crystal & case & functional & remark & result \\
\hline
Ru (0001), bare & reaction RuCp2 → C10H9Ru* + H* (by C-H scission; RuCp2 = bis(cyclopentadienyl)ruthenium) at a full inhibitor layer of ethanol (bound by EtOH → C2H5O* + ½ H2; 5.7 per nm²), less one molecule per cell,, 1.57 nm² cell & r2SCAN+rVV10 & the inhibitors move aside, over an unknown barrier & reacting C-H distance at the transition state 1.48 Å; reacting H-Ru distance at the transition state 1.67 Å; reacting C-Ru distance at the transition state 2.07 Å \\
W (110), bare & reaction Ru(tmm)(CO)3 → C7H5O3Ru* + H* (by C-H scission; Ru(tmm)(CO)3 = tricarbonyl(trimethylenemethane)ruthenium) at a full inhibitor layer of acetylacetone (enol) (bound by Hacac → C5H7O2* + ½ H2; 2.7 per nm²), less one molecule per cell,, 1.48 nm² cell & r2SCAN+rVV10 & - & reacting C-H distance at the transition state 1.49 Å; reacting H-W distance at the transition state 2.67 Å; reacting C-W distance at the transition state 2.41 Å \\
bare Cu(111) & reaction HfCp(NMe2)3 → C11H22HfN3* + H* (by C-H scission; HfCp(NMe2)3 = (cyclopentadienyl)tris(dimethylamido)hafnium) at a full inhibitor layer of diethyl sulfide (bound by Et2S → C4H9S* + ½ H2; 2.7 per nm²), 1.48 nm² cell & r2SCAN+rVV10 & an unconfirmed saddle & reacting C-H distance at the transition state 2.03 Å; reacting H-Cu distance at the transition state 1.98 Å; reacting C-Cu distance at the transition state 3.07 Å \\